Simulation summary

Pt2RhSb (P4/mmm) by r2SCAN meta-GGA -> EFG tensor eigenvalue V_zz for Pt -21.4 ×10²¹ V/m², EFG asymmetry (Pt) 0.09
Ca2Pt2Cu (C2/c) by r2SCAN meta-GGA -> EFG tensor eigenvalue V_zz for Pt -36.9 ×10²¹ V/m², EFG asymmetry (Pt) 0.77
Ac3Os2O10 (C2/m) by r2SCAN meta-GGA -> EFG tensor eigenvalue V_zz for Os 19.5 ×10²¹ V/m², EFG asymmetry (Os) 0.78, Os NQCC (absolute value) 405 MHz, highest NQR transition frequency for Os 222 MHz
ScPd3Pt (C2/m) by r2SCAN meta-GGA -> EFG tensor eigenvalue V_zz for Pt 8.96 ×10²¹ V/m², EFG asymmetry (Pt) 0.87
IrPt2Ag (R-3m) by r2SCAN meta-GGA -> EFG tensor eigenvalue V_zz for Ir 2.79 ×10²¹ V/m², EFG asymmetry (Ir) 0.00, Ir NQCC (absolute value) 55.0 MHz, highest NQR transition frequency for Ir 27.5 MHz, EFG tensor eigenvalue V_zz for Pt -4.04 ×10²¹ V/m², EFG asymmetry (Pt) 0.00
CaRhIr2B2 (Cmmm) by r2SCAN meta-GGA -> EFG tensor eigenvalue V_zz for Rh -1.28 ×10²¹ V/m², EFG asymmetry (Rh) 0.88
Sc4AuSbO (Cmcm) by r2SCAN meta-GGA -> EFG tensor eigenvalue V_zz for Au 8.40 ×10²¹ V/m², EFG asymmetry (Au) 0.13, Au NQCC (absolute value) 111 MHz, highest NQR transition frequency for Au 55.7 MHz
BaSrAl (I4mm) by r2SCAN meta-GGA -> EFG tensor eigenvalue V_zz for Ba -1.17 ×10²¹ V/m², EFG asymmetry (Ba) 0.00, Ba NQCC (absolute value) 6.67 MHz, highest NQR transition frequency for Ba 3.33 MHz, EFG tensor eigenvalue V_zz for Sr 3.17 ×10²¹ V/m², EFG asymmetry (Sr) 0.00
AuSn4Sb (Cmcm) by r2SCAN meta-GGA -> EFG tensor eigenvalue V_zz for Au -8.30 ×10²¹ V/m², EFG asymmetry (Au) 0.22, Au NQCC (absolute value) 110 MHz, highest NQR transition frequency for Au 55.4 MHz
Sc6O2N (R-3) by r2SCAN meta-GGA -> EFG tensor eigenvalue V_zz for Sc -3.11 ×10²¹ V/m², EFG asymmetry (Sc) 0.52, Sc NQCC (absolute value) 16.6 MHz, highest NQR transition frequency for Sc 3.45 MHz, EFG tensor eigenvalue V_zz for O -1.20 ×10²¹ V/m², EFG asymmetry (O) 0.00
CeTcIrSi2 (I-4m2) by r2SCAN meta-GGA -> EFG tensor eigenvalue V_zz for Ir 16.6 ×10²¹ V/m², EFG asymmetry (Ir) 0.00
Ca2Pd3PtAl4 (P-4m2) by r2SCAN meta-GGA -> EFG tensor eigenvalue V_zz for Pt 14.3 ×10²¹ V/m², EFG asymmetry (Pt) 0.00
MoPd5Pt2 (Pbam) by r2SCAN meta-GGA -> EFG tensor eigenvalue V_zz for Pt -9.13 ×10²¹ V/m², EFG asymmetry (Pt) 0.11
Pd3PtGa (Pnma) by r2SCAN meta-GGA -> EFG tensor eigenvalue V_zz for Pt -4.54 ×10²¹ V/m², EFG asymmetry (Pt) 0.19
Zr4IrBi2 (I4/mcm) by r2SCAN meta-GGA -> EFG tensor eigenvalue V_zz for Ir -3.65 ×10²¹ V/m², EFG asymmetry (Ir) 0.00
Ag2HgGeS4 (I-42m) by r2SCAN meta-GGA -> EFG tensor eigenvalue V_zz for Ge -0.43 ×10²¹ V/m², Ge NQCC (absolute value) 2.06 MHz, highest NQR transition frequency for Ge 0.343 MHz
La3CoRh (P21/m) by r2SCAN meta-GGA -> EFG tensor eigenvalue V_zz for Co -3.57 ×10²¹ V/m², EFG asymmetry (Co) 0.02, Co NQCC (absolute value) 36.2 MHz, highest NQR transition frequency for Co 7.76 MHz, EFG tensor eigenvalue V_zz for Rh -8.38 ×10²¹ V/m², EFG asymmetry (Rh) 0.42
Ti2Ni2Pt (P4/mbm) by r2SCAN meta-GGA -> EFG tensor eigenvalue V_zz for Pt 17.3 ×10²¹ V/m², EFG asymmetry (Pt) 0.00
Y5PtCu2 (I4/mcm) by r2SCAN meta-GGA -> EFG tensor eigenvalue V_zz for Pt -10.6 ×10²¹ V/m², EFG asymmetry (Pt) 0.00
Yb6IrO12 (R-3) by r2SCAN meta-GGA -> EFG tensor eigenvalue V_zz for Ir 8.82 ×10²¹ V/m², EFG asymmetry (Ir) 0.00, Ir NQCC (absolute value) 174 MHz, highest NQR transition frequency for Ir 87.1 MHz
Hg2PdNpO6 (C2/m) by r²SCAN+U -> EFG tensor eigenvalue V_zz for Hg -29.6 ×10²¹ V/m², EFG asymmetry (Hg) 0.71, Hg NQCC (absolute value) 277 MHz, highest NQR transition frequency for Hg 150 MHz
Rh3Ir2Zn (P4/mmm) by r2SCAN meta-GGA -> EFG tensor eigenvalue V_zz for Ir -1.13 ×10²¹ V/m², EFG asymmetry (Ir) 0.00, Ir NQCC (absolute value) 22.3 MHz, highest NQR transition frequency for Ir 11.1 MHz
CaAu2Ga2 (I4/mmm) by r2SCAN meta-GGA -> EFG tensor eigenvalue V_zz for Au 1.45 ×10²¹ V/m², EFG asymmetry (Au) 0.00
HfZr2IrCu2Al3 (Amm2) by r2SCAN meta-GGA -> EFG tensor eigenvalue V_zz for Ir -13.7 ×10²¹ V/m², EFG asymmetry (Ir) 0.07, Ir NQCC (absolute value) 270 MHz, highest NQR transition frequency for Ir 135 MHz
LaRhIrP2 (P4/nmm) by r2SCAN meta-GGA -> EFG tensor eigenvalue V_zz for Ir -2.13 ×10²¹ V/m², EFG asymmetry (Ir) 0.00, Ir NQCC (absolute value) 42.1 MHz, highest NQR transition frequency for Ir 21.1 MHz
Ca2Co2Rh2IrB4 (Fmmm) by r2SCAN meta-GGA -> EFG tensor eigenvalue V_zz for Ir 23.0 ×10²¹ V/m², EFG asymmetry (Ir) 0.04
V12IrPt3 (Pmmm) by r2SCAN meta-GGA -> EFG tensor eigenvalue V_zz for Ir 0.25 ×10²¹ V/m², EFG asymmetry (Ir) 0.41, Ir NQCC (absolute value) 4.96 MHz, highest NQR transition frequency for Ir 2.55 MHz
Fe6CoIr (Cmmm) by r2SCAN meta-GGA -> EFG tensor eigenvalue V_zz for Ir 4.45 ×10²¹ V/m², EFG asymmetry (Ir) 0.60
CeIBr (P63/mmc) by r²SCAN+rVV10 -> EFG tensor eigenvalue V_zz for I 6.51 ×10²¹ V/m², EFG asymmetry (I) 0.07, I NQCC (absolute value) 108 MHz, highest NQR transition frequency for I 32.5 MHz, EFG tensor eigenvalue V_zz for Br -0.94 ×10²¹ V/m², EFG asymmetry (Br) 0.02
VRuPt2 (P4/mmm) by r2SCAN meta-GGA -> EFG tensor eigenvalue V_zz for Pt 4.95 ×10²¹ V/m², EFG asymmetry (Pt) 0.19
Y3PtSn3 (C2/m) by r2SCAN meta-GGA -> EFG tensor eigenvalue V_zz for Pt 11.8 ×10²¹ V/m², EFG asymmetry (Pt) 0.83
Na3OsO5 (P3121) by r2SCAN meta-GGA -> EFG tensor eigenvalue V_zz for Os 54.2 ×10²¹ V/m², EFG asymmetry (Os) 0.87, Os NQCC (absolute value) 1128 MHz, highest NQR transition frequency for Os 631 MHz